Simulation summary

compound, system, theory, remark, result
a free-standing (101) film of 2 cation layers cut from tetragonal (P42/nmc) HfO2, "indexed on a 3.6 × 3.6 × 5.2 Å cell, in-plane lattice relaxed, with areas as cut, bare", r2SCAN on r2SCAN+rVV10 geometries, not checked against measurements, parent bulk phase energy with the monoclinic (P21/c) bulk set to zero 147.5 meV per cation
"single Cu adatom at an A-type step on Cu(111) with 50% Zn in the edge row, at every other site", -, transition-state theory on PBEsol with r2SCAN+rVV10's prefactor, "the same calculation in r2SCAN+rVV10 missed its lab check on barriers; the added element's arrangement is assumed; only a scale, as the barrier is under 3 kT", "intralayer hop rate per path on the terrace, 25 °C 1.9e+11 s⁻¹; intralayer hop rate per path on the terrace, 100 °C 3.1e+11 s⁻¹; intralayer hop rate per path on the terrace, 250 °C 5.2e+11 s⁻¹; intralayer hop rate per path on the terrace, 400 °C 7e+11 s⁻¹"